Crystal, System, Theory, Remark, Result
gas-phase WO₂Cl₂ + HCHO → W(HCOO)(OH)Cl₂ addition intermediate, "singlet, whose only reacting bonds are the old H-C and the new C-O", r²SCAN-D4//ωB97X-D3(BJ), not checked against measurements; strong spin-orbit coupling is left out, relative enthalpy ΔH at 298 K (isolated reactants taken as zero) -44.3 kJ/mol
one rhodium atom incorporated on the nickel sublattice of NiSi at 0.3 Å below the Ni/Si-terminated (111) face, indices refer to a cell with b < a < c, rev-vdW-DF2, -, Rh height above the topmost atoms of the clean surface -0.18 Å; off-site displacement of Rh 0.10 Å; distance from the rhodium atom to its nearest silicon neighbor 2.30 Å; distance from the rhodium atom to its nearest nickel neighbor 2.69 Å; Bader effective charge of Rh -1.02 e; max. host atom displacement 0.15 Å
Si₂N₂O/Si(001), "Si dangling bond (backed by three Si, a centre of the Pb family) near the interface, 0.8 Å into the Si from interface 1, total charge 0, reaction: Si-H + HF → Si-F + H2", HISS + transition-state theory with a kT/h prefactor, "one path at one site in one model; an end point may not be fully relaxed; more than one step, with one saddle converged; not checked against measurements", base-10 logarithm of the reverse rate constant (s⁻¹) including zero-point energy at 125 °C -4.8; base-10 logarithm of the reverse rate constant (s⁻¹) including zero-point energy at 400 °C 2.6
bare (110) surface of rutile TiO₂, "reaction Ti(HCOO)3* + HCOOH(g) → Ti(HCOO)4* + H* (on O) at a top Ti atom (originally bonded to 5 O), 1.15 nm² slab cell", ωB97M-V//r²SCAN+rVV10, not checked against measurements; a state may be metastable; sensitive to the slab's thickness, ΔE_rxn for the ligand-uptake step -0.98 eV
low-density amorphous SiO₂, "one Ne atom, in the limiting constriction of one cell, whose centre lies 2.95 Å from the nearest atom of the undistorted network, shortest contact 2.96 Å for Ne···O", r²SCAN+rVV10, "not checked against measurements; the glass is a bond-switching model; the top is approximate, as no saddle converged", energy barrier for permeation from the gas phase to the highest saddle point on the most favourable path through the glass -0.08 eV; migration barrier from the lowest-energy site to the highest saddle point on the most favorable path through the glass 0.05 eV; ZPE correction to the activation energy of permeation 0.00 eV
"Lu,Nb-codoped polar orthorhombic ZrO₂ (Pca2₁) with 12.5% Lu and 12.5% Nb on the cation sites", "zero external stress, single Zr₂₄Lu₄Nb₄O₆₄ SQS cell, concerted ferroelectric switching by O migration across the cation layers via Pbcm", DFT (r2SCAN), the same calculation in r2SCAN+rVV10 missed its lab check; real films switch at far lower fields, "theoretical intrinsic coercivity from the steepest slope of the polarization-reversal path, forward 14.7 MV/cm; Ec,int from the path's maximum slope, backward direction 14.9 MV/cm"
gas-phase dissociative ionization e⁻ + CF3C≡CF → C3F3⁺ + F + 2 e⁻, parent molecule: tetrafluoropropyne, B2GP-PLYP-D3(BJ)//ωB97X-D3(BJ), this method's mean absolute error is over its lab check's limit, 0 K thermochemical threshold energy 12.93 eV
loss of a C atom from CH₂C* to give CH₂* + C* on an Al-terminated θ-CuAl₂(001) slab, -, rev-vdW-DF2, not checked against measurements, energy of reaction with all species adsorbed separately -0.11 eV
substitutional nitrogen impurity (N_O) in amorphous In-Ga-Zn-O of composition In:Ga:Zn = 1:1:2, "original local environment of the O site: 1 Ga at 1.92 Å, 2 Zn at 1.94 and 2.03 Å, 1 In at 2.20 Å", hybrid DFT (HSE06), "a learned potential made the glass; not checked against measurements, and a related check on crystals missed; the RPA puts such levels lower in energy; one site in one model", (+1/-1) defect level below the bottom of the conduction band 1.01 eV
clean Cu(111) vs. amorphous HfO₂ with 6.7 OH/nm², "initial uptake of tetrakis(tert-butoxo)hafnium after the inhibitor butylphosphonic acid (100 Pa; a layer with a one-molecule gap in each cell wherever it stays), precursor gas at 10 Pa", transition-state theory on rev-vdW-DF2//r²SCAN+rVV10 (no better than guessing on published processes), "this method missed its lab check on sticking probabilities; first steps on ideal surfaces, not a film's selectivity; one patch of a glass that a learned potential made; the limits are for a further step that takes 1 s or no time; this approach missed its lab check on selectivity; uptake on Cu(111) is rough; uptake on HfO2 is rough", "minimum log10 ratio of the uptake rate on Cu(111) to that on HfO₂ at 150 °C -33.4; minimum log10 ratio of the uptake rate on Cu(111) to that on HfO₂ at 250 °C -27.1; minimum log10 ratio of the uptake rate on Cu(111) to that on HfO₂ at 350 °C -23.3; upper limit of the common logarithm of the uptake rate on Cu(111) divided by that on HfO₂, 150 °C -29.4; upper limit of the common logarithm of the uptake rate on Cu(111) divided by that on HfO₂, 250 °C -23.6; upper limit of the common logarithm of the uptake rate on Cu(111) divided by that on HfO₂, 350 °C -20.2"
amorphous gallium-zinc oxide (1:1 Ga:Zn), "H atom (neighbours Zn at 1.76 Å (which has 4 O), Zn at 1.89 Å (4 O); nearest O at 2.27 and 2.30 Å) with the most spin in its sphere at interstitial H (charge 0; as H on metal; nearest metals Zn at 1.8 Å, Zn at 1.9 Å, Ga at 2.5 Å, Ga at 3.2 Å and Zn at 3.5 Å)", DFT (r2SCAN), a learned potential made the glass; the structure isn't a minimum in HSE06; this form is never the stable one in HSE06, s-orbital spin population in the atom's PAW sphere 0.210 electrons
*AlH(CH₃)₂Br → *AlH(CH₃)Br + *CH₃ on the Al-terminated (110) facet of Al₃Ta, -, harmonic transition-state theory on rev-vdW-DF2, "this method missed its lab check on barriers; the barrier may be too low, as DFT didn't follow the whole path", "log10 k_fwd (s⁻¹) at 200 °C 6.1; log10 k_fwd (s⁻¹) at 300 °C 7.0; log10 k_fwd (s⁻¹) at 400 °C 7.6; log10 of the site-normalized backward rate constant in s⁻¹ at unit coverages, 300 °C 3.6"
"amorphous mixed oxide of indium, gallium and zinc in the atomic proportions 5:1:3", "O atom (bonded to 1 In, 1 Ga and 2 Zn; 2.67 Å from the defect) at interstitial H (charge -1; as a hydroxyl; nearest metals Ga at 2.4 Å, In at 2.4 Å, In at 2.7 Å, Ga at 2.9 Å and In at 2.9 Å)", HSE06 on r²SCAN geometries, "such values missed their lab check; a learned potential made the glass; the structure isn't a minimum in HSE06; metals trap two of the electrons, and in HSE06 such forms are almost never as stable as charge +1; includes a lasting rearrangement of the glass", ¹⁷O C_Q 3.19 MHz
Si, "substitutional nickel atom, charge +1, spin 1/2, about C3v symmetry, nucleus: Ni with 4 Si at 2.28 to 2.29 Å, part of the defect and with the most spin", DD-PBE0 on HSE06 geometries, "not checked against measurements; sensitive to the k-mesh; rough, as it's sensitive to the k-mesh", nickel-61 quadrupolar coupling constant CQ -27.9 MHz
gaseous Hf(NMe2)2, -, ωB97M-V//PBE0-D3(BJ), -, ground-state multiplicity 1
gaseous CF3NF2, name: pentafluoromethylamine, r²SCAN-D4//ωB97X-D3(BJ), not checked against measurements, adiabatic EA (large bond elongation in the anion) 1.92 eV; VDE (anion optimizes to a highly stretched structure) 4.11 eV